First-principles data

AM05 predicts that TaNbO5 [P2/m] (+0.75% shear strain between [001] and [010]) has a calculated smallest direct gap of 1.790 eV.
DFT-PBE predicts that CoAuC2Se2 [Pc] (-1.5% biaxial strain in the (001) plane) has an energy relative to the unstrained cell of 4.775 meV/atom and a mean in-plane stress, positive in tension of -3.966 GPa.
DFT-PBE predicts that hexagonal GaHf [P-6m2, #187] has a density of 10.50 g/cm³, a mean distance to the nearest neighbour of 2.939 Å, a lattice constant a of 3.124 Å, a lattice constant c of 4.642 Å and a mean distance from the Ga site to its 12 nearest neighbours of 3.032 Å.
DFT (LDA) predicts that trigonal Si2CGe [P3m1, #156] (ε = -3.6% along [0001], all other strain components zero) (remark: without LO-TO splitting) has a top optical phonon of 778 cm-1.
PET-OMat-S (machine-learned potential) gives orthorhombic Ni2CoMn [Pmmm, #47] a volume of 11.4 Å³/atom.
PET-OMat-S (machine-learned potential) gives hexagonal CoRu3 [P-6m2, #187] (biaxially strained by +2% in the (0001) plane) an energy relative to the unstrained cell of 15.71 meV/atom and a mean in-plane stress, positive in tension of 9.267 GPa.
DFT-PBE gives MoSi2C3 [Imm2] (-2.25% uniaxial strain along [100]) a lattice constant a of 2.984 Å, a lattice constant b of 9.672 Å, a lattice constant c of 4.665 Å, a density of 4.641 g/cm³, a mean distance to the nearest neighbour of 1.906 Å and a shortest distance from Si to its first shell of neighbours of 1.873 Å.
HSEsol predicts that rhombohedral ordered Hg0.4Zn0.6S0.4Se0.6 [R3m, #160] has a calculated smallest direct gap of 0.688 eV.
DFT-PBE gives monoclinic ordered Mg0.5Cd0.5GeO2 [Pm, #6] (remark: doubtful) a mean electron mass of 0.59 m_e.
DFT-PBEsol predicts that rhombohedral CdSnS2 [R-3m, #166] (with the lattice vectors of PbCdS2) has a calculated smallest direct gap of 0.660 eV.
PW91+SOC gives monoclinic Pd4ZrCaP4 [C2/m, #12] a calculated band gap of 0.00 eV.
DFT-PBE gives trigonal GaIn2PAs2 [P3m1, #156] (remark: without LO-TO splitting) a top optical phonon of 302 cm-1.